Simulation summary

PBEsol run on Cs4ZnCl6 [#229], 3 GPa finished: a = 9.063 angstrom, D_calc = 3.612 g cm⁻³, ⟨dNN⟩ = 2.757 angstrom, minimum first-shell coordination distance d_min of Cs = 3.213 angstrom, longest Cs–neighbour distance in the first coordination sphere = 3.213 angstrom, relative volume change = -15.52 %
PBEsol run on calcite-type FeCO3 finished: a = 4.679 angstrom, unit-cell edge length c = 14.87 angstrom, D_calc = 4.093 g cm⁻³, ⟨dNN⟩ = 1.459 angstrom, minimum first-shell coordination distance d_min of Fe = 2.110 angstrom, longest Fe–neighbour distance in the first coordination sphere = 2.110 angstrom [experiment: a = 4.689, c = 15.373 Å (siderite, calcite type), density = 4 g/cm³ (siderite, specific gravity of mineral)]
rigid-ion Morse (force field) run on Zn2SnGeO6 [R3], -4.5% biaxial strain in the (0001) plane finished: average volume per atom = 9.6 Å^3/atom
PBE run on YScIn2N4 [#25] finished: θD^el = 516.4 K